the reaction HCOOH* → HCO* + OH* on Ru(0001) precovered with 1.9 (Cp) per nm² (surface cell area 1.59 nm²) was studied in harmonic transition-state theory on optB88-vdW//rev-vdW-DF2 (remark: the same calculation in rev-vdW-DF2 missed its lab check on clean surfaces' barriers; any barrier to entering the layer is left out; may be too fast, as any rise to the separated fragments isn't counted; a reactant or product has no intact minimum), where its log10 γ (reaction probability per gas-phase collision with the surface, no blocking by the layer, 300 °C) equals 0.0.
Within harmonic transition-state theory on optB88-vdW//rev-vdW-DF2, the surface reaction N2H4(ads) → NH2NH(ads) + H(ads) on Cp-covered Mo(110) (2.3 Cp nm⁻²) (surface cell area 1.75 nm²) (remark: the same calculation in rev-vdW-DF2 missed its lab check on clean surfaces' barriers; the barrier may be too high, as the path starts above the reactants' lowest state; any barrier to entering the layer is left out) is found to have a log10 γ (reaction probability per gas-phase collision with the surface, no blocking by the layer, 300 °C) of 0.0.